formula  symmetry  system  functional  result
ZrSi3C4  P-4m2  -  SevenNet-0 (machine-learned potential)  lowest optical phonon frequency at Γ (imaginary shown as negative) 129.5 1/cm
ZnBe₃RbPAs₂  Pmm2  -  HSE  electron effective mass m* 0.31 m_e
FeAuNi  I4mm  -  GGA-PBEsol  V/N 13.0 Å^3/atom
titanium orthosilicate  Cmmm  strained +3% in shear between [010] and [001]  WC  calculated Eg (direct) 1.019 eV
ordered Mg₀.₅Hg₀.₅Se  P4̄m2  biaxial ε∥ = +1.2%, (001) plane  HSE  calculated Eg (direct) 1.492 eV; strain energy 1.438 meV/atom; direction-averaged in-plane stress σip (positive for tension) 0.559 GPa
In2Al2NAs3  Amm2  -  GGA-PBEsol  V/N 21.6 Å^3/atom
Mg2CuInS4  I-42m  -  GGA-PBEsol  electron effective mass m* 0.18 m_e
CdPbO3  R-3  on the lattice of CdSnO3  GGA-PBEsol  lowest optical phonon frequency at Γ (imaginary shown as negative) 88.01 1/cm